First-principles data

At the r²SCAN level, orthorhombic Hf-Zr-Ga compound Hf₂ZrGa₃ in Cmmm shows a D_calc of 9.966 g/cc, an average nearest-neighbor distance ⟨d_NN⟩ of 2.919 Å, a lattice parameter along the a axis of 4.246 Å, a b-axis length of 12.77 Å, a c-axis length of 4.040 Å and a mean distance d_avg of the 12 nearest atoms from the Ga site of 2.957 Å.
At the HSE level, tetragonal Ca-Cu-Ag compound Ca₁₀CuAg in I4/mmm (+1.2% biaxial strain parallel to (110)) shows a cell volume per atom of 38.0 A^3/atom.
According to PET-OMat-S (machine-learned potential), Ag4Pd4Ge in I4/mmm has a softest optical mode frequency at q = 0 (negative if unstable) of 77.85 cm-1.
According to r2SCAN+D3(BJ)+SOC, rhombohedral scandium silver carbide (Sc₂Ag₂C) in R3̄m has a calculated E_g of 0.00 eV.
At the HSE level, tetragonal Ga₄PAsSb₂ in I4̄ shows a calculated minimum direct energy gap of 1.296 eV.
At the GGA-PBEsol level, orthorhombic Al₃As₂Sb in Imm2 shows a cell volume per atom of 24.9 A^3/atom.
Experiment gives Mn3Pt (Cu3Au type, Pm-3m) an ordered moment of 3 μB (for Mn, 77 K, atomically ordered). At the HISS level, rhombohedral Mn-Pt compound Mn₃Pt in R3̄m shows a mean density of states in a window of roughly ±0.4 eV centred on E_F of 0.308 states/eV per atom, a DOS spin polarization near E_F of -31.88 % and a maximum atom-resolved spin moment of 3.906 μ_B.
At the WC level, hexagonal TiS (titanium monosulfide) in P6₃/mmc (-3.6% uniaxial deformation along [11̄00], cell otherwise fixed) shows a mean density of states in a window of roughly ±0.2 eV centred on E_F of 0.530 states/eV per atom and an avg. Fermi velocity v_F of 2.763 10⁵ m/s.